Compound; Case; Method; Remark; Initial-state Zn 1s core-level binding energy shift relative to the Zn average in the defect-free film [eV]; Initial-state Zn 1s core-level binding energy shift relative to the same atom in the defect-free structure [eV]
amorphous In-Ga-Zn oxide (In:Ga:Zn = 5:1:3); "Zn atom (bonded to 4 O; 3.35 Å from the defect) at an O vacancy with one H 3.0 Å away (charge -1; as H on metal; the missing O was bonded to 1 Ga and 2 Zn; the metals nearest to the vacant site are Ga at 1.6 Å, Zn at 1.7 Å, Zn at 2.0 Å, Zn at 3.0 Å and Zn at 3.2 Å)"; r²SCAN; "not checked against measurements; a learned potential made the glass; it may ionize in a larger cell; metals trap two of the electrons, and in HSE06 such forms are almost never as stable as charge +1; without the cell's charged background, about 0.2 eV higher per unit of positive charge; with the core hole its sign may differ"; 0.22; 0.04